Simulation summary

compound; system; theory; H-Cl distance at the transition state (a bond that the reaction forms) [Å]; W-Si distance at the transition state (a bond that the reaction forms) [Å]; Si-H distance at the transition state (a bond that the reaction breaks) [Å]; W-Cl distance at the transition state (a bond that the reaction breaks) [Å]; lower bound on the transition state's imaginary frequency [cm-1]
dimerized silicon (100)-(2×1) with one Si–H bond per dimer atom; reaction Si-H* + WCl5 → Si-WCl4* + HCl (ligand exchange on a hydrogen-ended surface), simulation cell of area 1.18 nm²; r2SCAN+rVV10; 1.46; 2.73; 1.96; 2.68; 283